Calculated properties

Crystal & Case & Theory & Remark & Force on the HfCl$_4$ group directed back towards the surface at 44.04 fs [eV/Å] & Force on the HfCl$_4$ group directed back towards the surface at 104.04 fs [eV/Å] & Force on the HfCl$_4$ group directed back towards the surface at 170.04 fs [eV/Å] & Force on the HfCl$_4$ group directed back towards the surface at 254.04 fs [eV/Å] & Force on the HfCl$_4$ group directed back towards the surface at 353.03 fs [eV/Å] & Force on the HfCl$_4$ group directed back towards the surface at 458.03 fs [eV/Å] \\
\hline
initially bare amorphous HfO2, then modified (O replaced by 2 Cl: 5.0 per nm²) & recoil ejection of HfCl4 from the surface, kick along the outward normal to the group HfCl4 as a whole with ligands that it shared with its neighbours, which has 1 Hf-O, 1 Hf-Cl and 1 Cl-Hf bonds to the surface and whose Hf lies 1.94 Å below the highest atom, 1.19 nm² cell at 0 K, one trajectory after a recoil of 2.581 eV & r²SCAN molecular dynamics & may be off, as the trajectory didn't conserve energy well; a learned potential made the glass & 2.17 & 0.26 & 0.92 & 0.29 & 0.10 & 0.11 \\